formula & symmetry & system & theory & ⟨dNN⟩ [angstrom] & film thickness (nucleus to nucleus) [angstrom] & min. internuclear distance [angstrom] \\
\hline
GaIn2SbAs2 (11-20) & No. 156 & 6.6 Å film & PBE & 2.608 & 4.929 & 2.462 \\
barium disulfide (100) & No. 65 & 6.5 Å film & PBE & 2.646 & 4.469 & 2.045 \\
PdPt3Mo2 (110) & No. 25 & 6.7 Å film & PBEsol & 2.663 & 4.571 & 2.604 \\
titanium orthosilicate (100) & No. 65 & 12.6 Å film & PBE & 1.786 & 12.18 & 1.682 \\